Calculated properties

DFT-PBEsol predicts that PdAuCu intermetallic [No. 107] (constrained to the PdAuAg lattice) has an ab-plane ρ × λ of 8.458 10⁻¹⁶ Ω m² and a ρ_0λ along c of 11.03 10⁻¹⁶ Ω m².
r²SCAN+rVV10 predicts that NiCuAl₂ intermetallic [No. 187] has an ab-plane ρ × λ of 10.62 10⁻¹⁶ Ω m² and a ρ_0λ along c of 9.655 10⁻¹⁶ Ω m².
DFT-PBEsol predicts that LaRh2NiB [P4/mmm] has an ab-plane ρ × λ of 33.19 10⁻¹⁶ Ω m², a ρ_0λ along c of 58.83 10⁻¹⁶ Ω m², a polycrystalline Poisson's ratio ν (Hill average) of 0.345, a longitudinal wave speed c_L in a polycrystal of 5.182 km/s, a shear sound speed (polycrystalline) of 2.518 km/s and a Debye temperature from elastic constants of 345.6 K.
DFT-PBEsol predicts that BaSrCa₂Zn intermetallic [No. 123] has an ab-plane ρ × λ of 21.18 10⁻¹⁶ Ω m², a ρ_0λ along c of 21.16 10⁻¹⁶ Ω m², a polycrystalline Poisson's ratio ν (Hill average) of 0.283, a longitudinal wave speed c_L in a polycrystal of 3.227 km/s, a shear sound speed (polycrystalline) of 1.774 km/s and a Debye temperature from elastic constants of 168.6 K.
BEEF-vdW gives SrMgCu₂ intermetallic [No. 166] an ab-plane ρ × λ of 10.28 10⁻¹⁶ Ω m² and a ρ_0λ along c of 20.21 10⁻¹⁶ Ω m².
DFT-r2SCAN gives HfZrGe2 [R-3m] an ab-plane ρ × λ of 37.84 10⁻¹⁶ Ω m² and a ρ_0λ along c of 35.98 10⁻¹⁶ Ω m².
DFT-r2SCAN gives LaYSn₂ intermetallic [No. 123] (constrained to the LaYAl₂ lattice) an ab-plane ρ × λ of 11.49 10⁻¹⁶ Ω m² and a ρ_0λ along c of 12.71 10⁻¹⁶ Ω m².
DFT-r2SCAN predicts that MgY₂Li intermetallic [No. 99] has an ab-plane ρ × λ of 13.29 10⁻¹⁶ Ω m² and a ρ_0λ along c of 20.03 10⁻¹⁶ Ω m².